DFT results

[r2SCAN+rVV10] Tl₅CmS₄ [C2/m, monoclinic]: conduction-band effective mass = 0.41 m_0
[r2SCAN+rVV10] BaP₂ [C2/m, monoclinic]: conduction-band effective mass = 0.62 m_0
[DFT-r2SCAN] K₄O₁₂W₃Zn [P-1, triclinic]: conduction-band effective mass = 17.00 m_0
[r2SCAN+rVV10] K₃SmTb₂Te₆ [C2/m, monoclinic]: conduction-band effective mass = 0.48 m_0
[r2SCAN+rVV10] BrIP₂Sr₄ [R-3m, rhombohedral]: conduction-band effective mass = 0.45 m_0
[r2SCAN+U] MgMn₂O₄ (magnesium manganese(III) oxide) [Imma, orthorhombic]: conduction-band effective mass = 1.50 m_0
[r2SCAN+rVV10] NaPaRb₂S₄ [P2/m, monoclinic]: conduction-band effective mass = 9.00 m_0
[r2SCAN+rVV10] C₁₃H₁₉F₂NO₅ [P-1, triclinic]: conduction-band effective mass = 4.60 m_0